Simulation summary

Within HSE06, a single Cl atom adsorbed on a suspended 2H-WS2 monolayer is found to have a favored charge state with the Fermi energy at the gap centre of 0.00 e, an upper limit of the stable charge-state range of 1 e and a most negative thermodynamically stable charge of -1 e.